Compound & Space group & System & experimental value & Theory & Remark & Result \\
\hline
tetragonal LiLuO$_{2}$ & I4$_{1}$/amd & - & - & DFT (r2SCAN) & - & K$_{0}$ 112 GPa \\
tetragonal ordered Mg$_{0.25}$Cd$_{0.25}$Zn$_{0.5}$Te & I$\bar{4}$2m & - & - & DD-r2SCANH with spin-orbit coupling & - & computed band gap 2.33 eV \\
monoclinic Pd$_{2}$AsTe & P2$_{1}$/c & - & - & DFT (r2SCAN) & - & atomic volume 19.7 Å³ per atom \\
LuOs2Al10 & Cmcm & (001) surface & - & DFT (r2SCAN) & - & specific surface energy 1.45 J/m² \\
cubic ordered Mg$_{0.75}$Cd$_{0.25}$Se(100) surface & P$\bar{4}$3m & - & - & DFT (r2SCAN) & - & specific surface energy 0.69 J/m² \\
rhombohedral ScSb$_{3}$S$_{6}$ & R$\bar{3}$ & - & - & hybrid DFT (HSE06) & - & computed band gap 2.32 eV \\
langasite-type La$_{3}$Ga$_{5}$ZrO$_{14}$ & - & - & - & DFT (r2SCAN) & - & modulus of rigidity (G) 48 GPa; E 128 GPa \\
tetragonal AuInAl & P4/nmm & - & - & the Boltzmann equation for a metal (r2SCAN, scaled by Ziman's formula, with PBEsol's spin-orbit correction) & - & ρ$_{ph}$(77 K) from Ziman's formula (r2SCAN, with any SOC correction) 1.40 μΩ cm \\
rhombohedral ordered Sn$_{0.5}$Ge$_{0.5}$Se & R3m & - & - & vdW-DF-cx & - & computed minimum direct band gap 0.14 eV \\
monoclinic Rb$_{2}$CeO$_{3}$ & C2/m & - & - & HSE06, with a core hole & - & spread of O 1s binding energies across sites (HSE06) 0.01 eV \\
wolframite-type ScNbO4 & P2/c & - & - & Boltzmann equation in r2SCAN & - & wave-like tunneling fraction of the lattice thermal conductivity at 300 K from the Boltzmann transport equation with r2SCAN 6.00 %; κ$_{L}$ anisotropy (max/min) at 300 K from the r²SCAN phonon BTE 1.84; κ$_{lat}$ along the lowest-conductivity axis (T = 300 K, BTE, r²SCAN) 5.70 W/m-K; average phonon linewidth-to-frequency ratio at 300 K from the Boltzmann transport equation with r2SCAN 1.90 %; BTE-calculated mean phonon thermal conductivity κ$_{ph}$ at 300 K using the r²SCAN functional 8.31 W/m-K; average lattice thermal conductivity at 300 K for a grain size of 20 nm (r2SCAN) 4.23 W/m-K \\
orthorhombic La$_{5}$Bi$_{4}$Se(103) surface & Immm & - & - & DFT (PBEsol) & - & specific surface energy 0.69 J/m² \\
rhombohedral Ca$_{3}$SnN$_{3}$(0001) surface & R$\bar{3}$ & - & - & DFT (r2SCAN) & - & specific surface energy 0.88 J/m² \\
PbGeO3 & R-3 & - & - & DFT (r2SCAN) & - & magnetization M 0.00 Bohr magnetons per atom \\
monoclinic Sb$_{4}$O$_{5}$I$_{2}$ & P2$_{1}$/c & - & - & r2SCAN+D4 & - & computed band gap 2.09 eV \\
tetragonal ZnAl$_{2}$GeN$_{4}$ & I$\bar{4}$2m & - & - & G0W0 from r2SCAN & - & n-type Fermi surface complexity factor N$_{v}$*K* from G0W0 1; electron effective mass m* from single-shot GW along the axis of smallest mass 0.26 mₑ; largest principal electron effective mass (G₀W₀) 0.35 mₑ; assured electron Fermi-surface complexity factor N$_{v}$*K* at the G₀W₀ level 1; assured electron density-of-states effective mass (G0W0) 0.28 mₑ \\
orthorhombic CdAlSbSe & I2$_{1}$2$_{1}$2$_{1}$ & temperature: 600, bands: hse06, carriers: holes, doping: 19 & - & AMSET without the carriers' screening of phonons (r2SCAN's bands fitted to HSE06's, with spin-orbit coupling) & - & AMSET hole drift mobility at T = 600 K 23 cm²/(V s); AMSET hole mobility along the second-best axis at 600 K 29 cm²/(V s); polar optical phonon (POP) fraction of intrinsic hole scattering at 600 K 93 %; polar optical phonon scattering rate of holes in the pure crystal at 600 K 119.4 per ps; AMSET-calculated mobility at 600 K for a hole concentration of 10¹⁹ cm⁻³ 19 cm²/(V s); AMSET-predicted p-type electrical conductivity at a carrier density of 10¹⁹ cm⁻³ and T = 600 K 30 S/cm \\
Ag2MnSnS4 & Pmn21 & - & - & DFT (r2SCAN) & - & K$_{0}$ 56 GPa \\
orthorhombic Lu$_{3}$Sb$_{2}$Se & Immm & - & - & DFT (r2SCAN) & - & K$_{0}$ 73 GPa \\
tetragonal GdCo$_{2}$Ge$_{2}$ & I4/mmm & - & - & DFT (r2SCAN) & - & atomic volume 15.7 Å³ per atom \\
triclinic La$_{4}$MgMo$_{2}$O$_{12}$ & P$\bar{1}$ & - & - & r2SCAN+U & without scattering by spins & lattice thermal conductivity along the a axis at 300 K from the Boltzmann transport equation with r2SCAN+U 2.56 W/m-K; κ$_{lat}$,b (300 K, BTE, r²SCAN+U) 1.95 W/m-K; r²SCAN+U Boltzmann transport lattice thermal conductivity κ$_{lat}$ along [001] at 300 K 2.63 W/m-K; phonon thermal conductivity κ$_{ph}$ in the direction where it is highest, from the Boltzmann equation with r2SCAN+U at 300 K 2.67 W/m-K; r2SCAN+U BTE mean phonon thermal conductivity at 300 K neglecting phonon-isotope scattering 2.38 W/m-K \\
orthorhombic InV$_{2}$O$_{5}$ & Cmcm & - & - & DFT (r2SCAN) & the magnetic order is undecided & max. atomic moment 1.14 Bohr magnetons; volume magnetization μ$_{0M}$ 0.36 T; modulus of the electron spin polarization P(E$_{F}$) 100 %; energy of the lowest non-ferromagnetic order relative to the ferromagnetic state 2 meV per magnetic atom \\
HfIrZn & Cmcm & (130) surface & - & DFT (r2SCAN) & - & specific surface energy 1.77 J/m² \\
monoclinic Ru$_{2}$O$_{5}$ & C2/c & - & - & time-dependent r2SCAN & - & energy loss at the strongest EEL peak by time-dependent density functional theory 30.1 eV \\
tetragonal RuAl$_{3}$ & P4$_{2}$/mnm & - & - & Boltzmann equation in the hybrid HSE06 & - & relative coherence contribution to the lattice thermal conductivity at 300 K (BTE, HSE06) 3.11 %; HSE06 Boltzmann-transport lattice thermal conductivity anisotropy (highest/lowest direction) at 300 K 1.29; HSE06 Boltzmann-transport lattice thermal conductivity κ$_{l}$ along the poorest-conducting direction at 300 K 7.50 W/m-K; average phonon broadening relative to mode frequency at 300 K from the BTE with the HSE06 hybrid functional 1.20 %; orientation-averaged phonon thermal conductivity at 300 K calculated with the HSE06 hybrid functional 8.93 W/m-K \\
trigonal Pr$_{2}$N & P$\bar{3}$m1 & - & - & DFT (r2SCAN) & - & ρ 6.43 g/cc; energy relative to competing phases 54 meV per atom \\
L12 Ni$_{3}$Cu(221) surface & - & - & - & DFT (r2SCAN) & - & E$_{vac}$ − E$_{F}$ 4.66 eV \\
Y3NiGe2 & Pnma & - & - & r2SCAN+rVV10 & - & ρ 5.90 g/cc; energy relative to competing phases -19 meV per atom; cohesive energy 5.24 eV/atom; DOS(E$_{F}$) 0.40 per eV per atom \\
Pd3Ge2 & Cmcm & - & - & r2SCAN+rVV10 & - & ρ 9.87 g/cc; energy relative to competing phases 45 meV per atom; cohesive energy 4.74 eV/atom; DOS(E$_{F}$) 0.29 per eV per atom \\
NiO & Fm-3m & - & static permittivity 11.9 (298 K) & r2SCAN+U, with HSE06's ε∞ & - & static dielectric constant κ 11.8 \\
MgAg2SiTe4 & I-4 & temperature: 600, bands: hse06, carriers: electrons, doping: 19 & - & strained cells' levels (r2SCAN, without spin-orbit coupling) & - & electron DP constant 3.6 eV \\
Sc2BiTe & R-3m & - & - & DFT (r2SCAN) & - & photon-energy span of the hyperbolic band 0.00 eV; chroma in the L*a*b* color space 3; L* colour parameter 67; a* -1; CIELAB b* -3; lowest plasma energy ħω_p over all polarisations 3.99 eV \\